DFT results

crystal  symmetry  system  functional  surface energy γ [J m⁻²]
YbCN2(10-10)  R-3m, no. 166  -  r2SCAN  0.98
LaNiSn2(001)  Cmcm, no. 63  non-spin-polarized  r2SCAN  0.92
Mg8MoSn7Sb15Te  P1  (10-1) surface  r2SCAN  0.45
Sc3RuBr4  Pnma  (102) surface  r2SCAN  0.11